Computed values

C2/m β-Ga₂O₃ with 2.5% Sb substitution on the Ga sublattice (9.5×10²⁰ dopants/cm³) (neutral dopant in a periodic supercell, site coordinated by 6 O, undoped r2SCAN lattice parameters, Cs site symmetry, without SOC) was studied in HSE06 on r²SCAN geometries (remark: not checked against measurements), where its computed mean energy of the in-gap impurity band above the valence band maximum equals 2.67 eV, its computed E_min − E_VBM for the impurity band in the gap equals 2.53 eV, its computed upper edge of the in-gap impurity band relative to the VBM equals 2.69 eV, its filling fraction of the dopant-induced band in the gap equals 100 %, its fraction of the in-gap impurity band localized on Sb equals 36 % and its weight of the in-gap impurity band on the neighbors of Sb equals 52 %. Within r2SCAN, Ge (Fd-3m) with N on 0.463% of the Ge sites (2.0×10²⁰ cm⁻³) (periodic array of neutral dopants, at the undoped r2SCAN lattice, no spin-orbit coupling, conduction band edge taken at L) (remark: not checked against measurements) is found to have a computed mean energy of the in-gap impurity band above the valence band maximum of 0.23 eV, a computed E_min − E_VBM for the impurity band in the gap of -0.03 eV, a computed upper edge of the in-gap impurity band relative to the VBM of 0.31 eV, a filling fraction of the dopant-induced band in the gap of 50 %, a fraction of the in-gap impurity band localized on N of 9 % and a weight of the in-gap impurity band on the neighbors of N of 24 %. Within LAK on r²SCAN geometries, substitutional Ge_(1−x)N_x (Fd-3m, x = 3.12%, [N] = 1.4×10²¹ cm⁻³) (periodic charge-neutral doping, pristine r2SCAN lattice constants, SOC not included, using the L-valley conduction band edge) (remark: not checked against measurements) is found to have a computed mean energy of the in-gap impurity band above the valence band maximum of 0.50 eV, a computed E_min − E_VBM for the impurity band in the gap of -0.14 eV, a computed upper edge of the in-gap impurity band relative to the VBM of 0.75 eV, a filling fraction of the dopant-induced band in the gap of 50 %, a fraction of the in-gap impurity band localized on N of 11 % and a weight of the in-gap impurity band on the neighbors of N of 33 %. Within LAK on r²SCAN geometries, GaAs (space group F-43m) doped with 3.4×10²⁰ cm⁻³ C occupying 1.56% of the Ga sublattice (periodic dopants in charge state q = 0, undoped lattice parameters from r2SCAN, w/o SOC) (remark: not checked against measurements) is found to have a computed mean energy of the in-gap impurity band above the valence band maximum of 1.14 eV, a computed E_min − E_VBM for the impurity band in the gap of 0.65 eV, a computed upper edge of the in-gap impurity band relative to the VBM of 1.27 eV, a filling fraction of the dopant-induced band in the gap of 51 %, a fraction of the in-gap impurity band localized on C of 18 % and a weight of the in-gap impurity band on the neighbors of C of 31 %. GaAs (space group F-43m) doped with 8.1×10²⁰ cm⁻³ O occupying 3.7% of the As sublattice (periodic dopants in charge state q = 0, undoped lattice parameters from r2SCAN, w/o SOC) was studied in LAK on r²SCAN geometries (remark: not checked against measurements), where its computed mean energy of the in-gap impurity band above the valence band maximum equals 0.95 eV, its computed E_min − E_VBM for the impurity band in the gap equals 0.00 eV, its computed upper edge of the in-gap impurity band relative to the VBM equals 1.39 eV, its filling fraction of the dopant-induced band in the gap equals 50 %, its fraction of the in-gap impurity band localized on O equals 9 % and its weight of the in-gap impurity band on the neighbors of O equals 39 %. InGaZnO4 (R3m) with Se on 2.78% of the O sites (1.4×10²¹ cm⁻³) (crystal with Ga and Zn in separate layers, periodic array of neutral dopants, site beside 1 Ga and 3 Zn, at the undoped r2SCAN lattice, site symmetry m, no spin-orbit coupling) was studied in r2SCAN (remark: not checked against measurements; another form is close in energy, and other methods may prefer it; the valence band edge is ill-defined), where its computed mean energy of the in-gap impurity band above the valence band maximum equals 0.30 eV, its computed E_min − E_VBM for the impurity band in the gap equals 0.08 eV, its computed upper edge of the in-gap impurity band relative to the VBM equals 0.52 eV, its filling fraction of the dopant-induced band in the gap equals 100 %, its fraction of the in-gap impurity band localized on Se equals 31 % and its weight of the in-gap impurity band on the neighbors of Se equals 18 %. Within HSE06 on r²SCAN geometries, Ge-doped 3C-SiC (F-43m) with 3.7% of the C sites substituted (1.8×10²¹ cm⁻³) (periodic dopants in charge state q = 0, undoped lattice parameters from r2SCAN, w/o SOC) (remark: not checked against measurements; the valence band edge is ill-defined) is found to have a computed mean energy of the in-gap impurity band above the valence band maximum of 0.58 eV, a computed E_min − E_VBM for the impurity band in the gap of 0.15 eV, a computed upper edge of the in-gap impurity band relative to the VBM of 0.84 eV, a filling fraction of the dopant-induced band in the gap of 100 %, a fraction of the in-gap impurity band localized on Ge of 27 % and a weight of the in-gap impurity band on the neighbors of Ge of 20 %. 4H-SiC (P63mc) at a substitutional Ge doping level of 7.6×10²⁰/cm³ (1.56% of C lattice sites) (r2SCAN cell dimensions of the dopant-free crystal, periodic neutral dopants, k site 4-fold coordinated by Si, local point group 3m, spin-orbit effects excluded) was studied in TASK on r²SCAN geometries (remark: not checked against measurements; another form is close in energy, and other methods may prefer it; the valence band edge is ill-defined), where its computed mean energy of the in-gap impurity band above the valence band maximum equals 0.26 eV, its computed E_min − E_VBM for the impurity band in the gap equals -0.01 eV, its computed upper edge of the in-gap impurity band relative to the VBM equals 0.45 eV, its filling fraction of the dopant-induced band in the gap equals 100 %, its fraction of the in-gap impurity band localized on Ge equals 24 % and its weight of the in-gap impurity band on the neighbors of Ge equals 16 %. β-Ga₂O₃:La (C2/m) with [La] = 3.2×10²¹ cm⁻³ (8.33% of the Ga sites) (neutral dopant in a periodic supercell, site coordinated by 6 O, undoped r2SCAN lattice parameters, without SOC) was studied in r2SCAN (remark: not checked against measurements), where its computed mean energy of the in-gap impurity band above the valence band maximum equals 0.12 eV, its computed E_min − E_VBM for the impurity band in the gap equals 0.07 eV, its computed upper edge of the in-gap impurity band relative to the VBM equals 0.18 eV, its filling fraction of the dopant-induced band in the gap equals 100 %, its fraction of the in-gap impurity band localized on La equals 7 % and its weight of the in-gap impurity band on the neighbors of La equals 52 %.